Zr(NMe2)4 adsorbed on bare Pd(111) (coverage 0.95 per nm², intact) was studied in r2SCAN+rVV10, where its shortest bond from adsorbate Zr to surface Pd equals 2.76 Å, its shortest bond from adsorbate N to surface Pd equals 2.08 Å, its largest change in Zr-N bond length on adsorption equals 0.302 Å and its largest change in C-N bond length on adsorption equals 0.020 Å.